{"formula": "(110)-oriented B3 magnesium telluride surface", "xc": "r²SCAN+rVV10", "ionization potential [eV]": 6.11}
{"formula": "(110)-oriented MgIn6As4Se4 surface", "sg": "F-43m, No. 216", "xc": "r²SCAN+rVV10", "ionization potential [eV]": 4.80}